DFT results

| Crystal | Symmetry | Method | Computed band gap [eV] |
|---|---|---|---|
| Ho2CN2O2 | P-3m1, no. 164 | DFT-HSE06 | 5.1 |